First-principles data

HSE06 on r²SCAN geometries gives a Zn atom (bonded to 4 O; 3.97 Å from the defect) at an O vacancy holding two H (charge 0; as two H on metals; the missing O was bonded to 4 Zn; nearest metals Zn at 1.9 Å, Zn at 2.0 Å, Zn at 2.1 Å, Zn at 2.1 Å and Zn at 3.7 Å) in amorphous 1:1:4 indium-gallium-zinc oxide (remark: such values missed their lab check; a learned potential made the glass; includes a lasting rearrangement of the glass) a quadrupole coupling C_Q of ⁶⁷Zn of 25.8 MHz.
r2SCAN gives a Zn atom (bonded to 5 O; 3.46 Å from the defect) at interstitial H (charge -1; as H on metal; nearest metals Zn at 1.7 Å, Zn at 1.8 Å, Zn at 2.5 Å, Zn at 2.6 Å and Zn at 3.0 Å) in amorphous In-Zn oxide (In:Zn = 1:3) (remark: such values missed their lab check; a learned potential made the glass; usually not the lowest form at this charge; includes a lasting rearrangement of the glass) a quadrupole coupling C_Q of ⁶⁷Zn of 28.7 MHz and a field-gradient asymmetry η of 0.31.
r2SCAN gives a Zn atom (bonded to 4 O; 3.34 Å from the defect) at an O vacancy holding one H (charge -1; as H on metal; the missing O was bonded to 1 In, 1 Ga and 1 Zn; nearest metals Zn at 1.8 Å, In at 2.4 Å, Ga at 2.8 Å, In at 2.9 Å and Zn at 3.0 Å) in InGaZnO4 in a low-density amorphous state at 5.53 g/cm³ (remark: such values missed their lab check; a learned potential made the glass; metals trap two of the electrons, and in HSE06 such forms are almost never as stable as charge +1; includes a lasting rearrangement of the glass) a quadrupole coupling C_Q of ⁶⁷Zn of 27.5 MHz and a field-gradient asymmetry η of 0.86.
HSE06 on r²SCAN geometries predicts that a Zn atom (bonded to 5 O; to 4 O without the defect; 2.84 Å from the defect) at interstitial H (charge -1; as H on metal; nearest metals Zn at 1.6 Å, Ga at 1.8 Å, Zn at 2.8 Å, Zn at 2.9 Å and Ga at 2.9 Å) in amorphous In-Ga-Zn oxide (In:Ga:Zn = 1:3:2) (remark: such values missed their lab check; a learned potential made the glass; usually not the lowest form at this charge) has a quadrupole coupling C_Q of ⁶⁷Zn of -25.9 MHz.
LAK on r²SCAN geometries gives a Zn atom (bonded to 4 O; 3.54 Å from the defect) at an O vacancy (charge +2; the missing O was bonded to 4 Zn; nearest metals Zn at 2.1 Å, Zn at 2.3 Å, Zn at 2.3 Å, Zn at 2.4 Å and Zn at 2.9 Å) in amorphous Ga-Zn oxide (Ga:Zn = 1:5) (remark: such values missed their lab check; a learned potential made the glass; the sign means little, as η is near 1) a quadrupole coupling C_Q of ⁶⁷Zn of -26.6 MHz.
r2SCAN gives a Zn atom (bonded to 4 O at 1.91 to 2.06 Å) in amorphous 1:1:2 indium-gallium-zinc oxide (quenched structure 1, no defects) (remark: such values missed their lab check; a learned potential made the glass) a quadrupole coupling C_Q of ⁶⁷Zn of 21.7 MHz and a field-gradient asymmetry η of 0.74.
r²SCAN with semicore states predicts that a Zn atom (bonded to 4 O at 1.98 to 2.08 Å) in amorphous 2:1:3 indium-gallium-zinc oxide (quenched structure 1, no defects) (remark: such values missed their lab check; a learned potential made the glass) has a quadrupole coupling C_Q of ⁶⁷Zn of 18.0 MHz.
r2SCAN predicts that a Zn atom (bonded to 4 O; 3.98 Å from the defect) at an O vacancy (charge +2; the missing O was bonded to 1 Ga and 2 Zn; nearest metals Zn at 1.9 Å, Ga at 2.4 Å, Zn at 2.5 Å, Ga at 2.8 Å and Zn at 3.6 Å) in amorphous 1:3:6 indium-gallium-zinc oxide (remark: such values missed their lab check; a learned potential made the glass; the sign means little, as η is near 1) has a quadrupole coupling C_Q of ⁶⁷Zn of 21.2 MHz and a field-gradient asymmetry η of 0.99.
LAK on r²SCAN geometries predicts that a Zn atom (bonded to 4 O; 3.97 Å from the defect) at interstitial H (charge -1; as a hydroxyl; nearest metals Ga at 2.2 Å, Ga at 2.4 Å, Zn at 2.4 Å, Zn at 2.6 Å and Zn at 2.7 Å) in amorphous GaZnO_x (Ga/Zn = 1/1) (remark: such values missed their lab check; a learned potential made the glass; metals trap two of the electrons, and in HSE06 such forms are almost never as stable as charge +1; includes a lasting rearrangement of the glass) has a quadrupole coupling C_Q of ⁶⁷Zn of 18.1 MHz.
r2SCAN gives a Zn atom (bonded to 4 O; 3.79 Å from the defect) at an O vacancy holding two H (charge 0; as two H on metals; the missing O was bonded to 4 In; nearest metals In at 2.1 Å, In at 2.2 Å, In at 2.2 Å, In at 2.3 Å and Zn at 3.5 Å) in amorphous InZnO_x (In/Zn = 1/1) (remark: such values missed their lab check; a learned potential made the glass) a quadrupole coupling C_Q of ⁶⁷Zn of 16.9 MHz and a field-gradient asymmetry η of 0.31.
LAK on r²SCAN geometries gives a Zn atom (bonded to 4 O at 1.91 to 2.06 Å) in amorphous 4:2:3 indium-gallium-zinc oxide (quenched structure 3, no defects) (remark: such values missed their lab check; a learned potential made the glass) a quadrupole coupling C_Q of ⁶⁷Zn of -17.7 MHz.
HSE06 on r²SCAN geometries gives a Zn atom (bonded to 4 O; 3.00 Å from the defect) at an O vacancy holding one H (charge -1; as H on metal; the missing O was bonded to 3 Ga; nearest metals Ga at 1.8 Å, Ga at 2.4 Å, Ga at 2.5 Å, Ga at 2.6 Å and Zn at 3.0 Å) in amorphous GaZnO_x (Ga/Zn = 2/1) (remark: such values missed their lab check; a learned potential made the glass; metals trap two of the electrons, and in HSE06 such forms are almost never as stable as charge +1) a quadrupole coupling C_Q of ⁶⁷Zn of -17.1 MHz.
HSE06 on r²SCAN geometries gives a Zn atom (bonded to 5 O; 3.80 Å from the defect) at interstitial H (charge -1; as H on metal; nearest metals Zn at 1.8 Å, In at 1.8 Å, Zn at 3.0 Å, Ga at 3.0 Å and In at 3.0 Å) in amorphous 2:1:2 indium-gallium-zinc oxide (remark: such values missed their lab check; a learned potential made the glass; usually not the lowest form at this charge; includes a lasting rearrangement of the glass) a quadrupole coupling C_Q of ⁶⁷Zn of 10.6 MHz.
r2SCAN gives a Zn atom (bonded to 4 O at 1.90 to 2.07 Å) in amorphous 3:1:2 indium-gallium-zinc oxide (quenched structure 7, no defects) (remark: such values missed their lab check; a learned potential made the glass) a quadrupole coupling C_Q of ⁶⁷Zn of 9.8 MHz and a field-gradient asymmetry η of 0.13.
r2SCAN gives a Zn atom (bonded to 4 O at 1.91 to 2.02 Å) in amorphous In-Ga-Zn oxide (In:Ga:Zn = 5:1:3) (defect-free, quenched sample 1) (remark: such values missed their lab check; a learned potential made the glass) a quadrupole coupling C_Q of ⁶⁷Zn of 23.7 MHz and a field-gradient asymmetry η of 0.83.
LAK on r²SCAN geometries predicts that a Zn atom (bonded to 4 O; 3.98 Å from the defect) at an O vacancy holding one H (charge +1; as H on metal; the missing O was bonded to 3 In; nearest metals In at 2.0 Å, In at 2.1 Å, In at 2.8 Å, In at 3.3 Å and In at 3.7 Å) in amorphous InZnO_x (In/Zn = 2/1) (remark: such values missed their lab check; a learned potential made the glass) has a quadrupole coupling C_Q of ⁶⁷Zn of -24.7 MHz.